According to r2SCAN+rVV10, C13H14N6O6 [P-1] has a hole mass mh at 9° off the b-axis of 6.7 m₀ and a hole effective mass mh* at 30° from the (100) normal of 22 m₀.

According to r2SCAN meta-GGA, Ba3CaP2N6 [No. 164] has a m* of holes parallel to the (001) plane of 0.69 m₀ and a hole mass parallel to the c-axis of 13 m₀.

According to r2SCAN meta-GGA, strontium gallium iridium oxide (SrGaIrO5) [No. 15] has a hole mass parallel to the c-axis of 0.84 m₀, a b-axis hole effective mass of 7.3 m₀ and a hole effective mass perpendicular to the bc plane of 30 m₀.

At the r2SCAN meta-GGA level, Gd3NbO4S3 [No. 33] shows a hole effective mass along the a axis of 0.46 m₀, a b-axis hole effective mass of 5.3 m₀ and a hole mass parallel to the c-axis of 7.0 m₀.